Calculated properties

| crystal | system | method | remark | thermodynamically stable charge state with EF at the 4H-SiC valence band maximum [e] | stable charge state for EF at the 4H-SiC conduction band minimum [e] |
|---|---|---|---|---|---|
| substitutional C on the Si site near the SiO2/4H-SiC(1-100) interface | at a depth of 0.3 Å in amorphous SiO2 from interface 1, with 1 C and 3 O nearest neighbors | TASK | one site in one model; shallow levels aren't counted; includes a wider rearrangement of the stack; involves a charge that breaks a bond of the interface's own | 0.00 | -2 |